First-principles data

Q: What does RPBE//rev-vdW-DF2 give for the reaction Al(CH3)2Cl* → Al(CH3)Cl* + CH3* on Al-terminated Al3Ti(110) precovered with 8.6 CH3 per nm² (slab area 1.4 × 10⁻¹⁴ cm² per cell) (remark: the layer has a lower arrangement that the search missed; the surface itself rearranges; the layer rearranges into a lower form than its reference; the layer is metastable; no saddle, as the path falls straight to the products; a reactant or product has no intact minimum)?
A: The barrier along the proposed path, relative to the gas-phase reactant is 2.93 eV.

Q: What does rev-vdW-DF2 give for the reaction MoH2Cp2* → MoHCp2* + H* on Mo(110) precovered with 10.3 CO per nm² (slab area 1.75 × 10⁻¹⁴ cm² per cell)?
A: The transition-state Mo–H bond length for the bond being broken is 2.46 Å, the absolute value of the transition-state imaginary frequency, frozen slab is 431 1/cm, the q_Bader(ads) at the TS is -0.33 e and the change in forward activation energy on including zero-point energy is 0.04 eV.

Q: What does DFT-r2SCAN give for N at a vacancy trap on the Al sublattice of AlNi3 (Pm-3m) (N with 5 NN Ni, one host atom moved: Ni_Ni → Ni_Al) (remark: run without spin, though r2SCAN would give the crystal moments; rough, from a coarse k-mesh)?
A: The defect relaxation volume is 2.4 Å^3.

Task: estimate the LAK on r2SCAN geometries result for a Zn atom (bonded to 5 O; 3.03 Å from the defect) at an O vacancy holding two H (charge +2; as one H on metal and a hydroxyl; the missing O was bonded to 1 In and 3 Zn; nearest metals Zn at 1.9 Å, Zn at 2.0 Å, In at 2.2 Å, Zn at 2.2 Å and Zn at 2.8 Å) in In-Zn-O in the amorphous phase (In:Zn at. ratio 1:2) (remark: such values missed their lab check; a learned potential made the glass).
Answer: ⁶⁷Zn quadrupolar coupling constant C_Q -9.8 MHz

Task: estimate the r2SCAN+rVV10 result for w-Zn0.67Mg0.33O with Li at 4.17% of the metal sites and charge-balancing vacancies at 2.08% of the O sites (σ = 0, Zn30Mg16Li2O47 SQS (one configuration), lowest path found for P reversal of 48 f.u., no constraint on the path).
Answer: volume per cation site at the transition state 22.62 Å^3, c/a ratio at the transition state 1.350 and calculated electronic band gap (at the transition state) 1.97 eV

Task: estimate the DFT-PBEsol result for Na/Y co-substituted ZnO in the layered hexagonal phase, kept flat, with cation-site fractions of 4.17% and 4.17%, respectively (stress-free, Zn44Na2Y2O48 SQS supercell, one configuration) (remark: the same calculation in HSE06 missed its lab check).
Answer: calculated electronic band gap (counting any defect levels) 0.95 eV

Task: estimate the DFT-r2SCAN result for an In atom (bonded to 6 O; 3.68 Å from the defect) at interstitial H (charge -1; as H on metal; nearest metals Zn at 1.8 Å, In at 1.9 Å, Zn at 2.3 Å, Zn at 2.9 Å and In at 3.5 Å) in In-Zn-O in the amorphous phase (In:Zn at. ratio 2:1) (remark: such values missed their lab check, which had only other elements; a learned potential made the glass; usually not the lowest form at this charge).
Answer: ¹¹⁵In quadrupolar coupling constant C_Q -69 MHz and asymmetry parameter η of the electric field gradient tensor 0.38

Q: What does r2SCAN with a full core hole give for an O atom (neighbours Ga at 1.90 Å (which has 5 O), Ga at 1.99 Å (4 O), In at 2.13 Å (6 O), In at 2.43 Å (6 O); 2.79 Å from the defect) at an O vacancy (charge +2; the missing O was bonded to 1 In and 2 Ga; nearest metals Ga at 2.3 Å, Ga at 2.4 Å, In at 2.4 Å, Ga at 3.1 Å and Ga at 3.1 Å) in amorphous In-Ga oxide (In:Ga = 2:1) (1 eV broadening, energy scale calibrated to ZnO's measured peak) (remark: not checked against measurements; a learned potential made the glass; the structure isn't a minimum in HSE06; includes a lasting rearrangement of the glass)?
A: The O K-edge absorption cross section at the 1st of 4 peaks is 0.81 Mb, the oxygen K-edge photoabsorption cross section at peak 2 of 4 is 0.84 Mb, the absolute height of the 3rd of 4 oxygen K-edge absorption peaks is 0.89 Mb and the σ_abs at the 4th of 4 O K-edge maxima is 0.42 Mb.

Task: estimate the HSE06 ΔSCF on r2SCAN+rVV10 geometries result for an N atom (bonded to 2 C and Zr, and to Ga of the surface; one of 2 alike) of intact adsorbed Zr(NMe2)4 on bare, unpassivated (110) GaAs (surface coverage 0.74 nm⁻²) (remark: its lab check passed, but had no case like this).
Answer: N 1s BE (vs. E_vac of the adsorbate-free surface, one-point calibration to experiment) 403.72 eV

Task: estimate the r2SCAN ΔSCF result for an O atom (of a hydroxyl; neighbours Ga at 1.90 Å (which has 4 O), In at 2.25 Å (6 O), Zn at 2.25 Å (5 O); H at 0.970 Å; 0.97 Å from the defect) at an O vacancy holding two H (charge +2; as one H on metal and a hydroxyl; the missing O was bonded to 1 In, 2 Ga and 1 Zn; nearest metals Ga at 1.8 Å, Ga at 2.3 Å, In at 2.4 Å, Zn at 2.8 Å and Ga at 3.4 Å) in a-InGaZnO (In:Ga:Zn = 2:3:1) (remark: a learned potential made the glass; without the cell's charged background, about 0.2 eV higher per unit of positive charge).
Answer: ΔBE(O 1s) relative to the O mean in the defect-free film 2.36 eV

Q: What does HISS give for a Zn-on-Al substitution neighboring the N vacancy in wurtzite AlN (P6_3mc) (net magnetization 0 μB (q = 0), 1 μB (q = -1)) (remark: such values missed their lab check)?
A: The luminescence band width at 0 K for capture of a hole by the defect with charge -1 is 0.55 eV.

Task: estimate the HSE06 at r2SCAN's lattice result for a Zn-on-Ga substitution neighboring a Be interstitial defect in wurtzite GaN (P6_3mc) (charge +1, Cs symmetry, local vibrational mode: the 2nd highest of 7) (remark: may lie within the host's longitudinal optical band).
Answer: harmonic vibrational wavenumber 792 1/cm